First-principles data

formula  symmetry  theory  result
Ni-Co compound NiCo<sub>5</sub>  P2/m  r2SCAN+rVV10  energy of formation -0.01 eV/atom
cesium lutetium indium fluoride CsLuInF<sub>7</sub>  Amm2  SOGGA  mean electron mass 0.58 m_e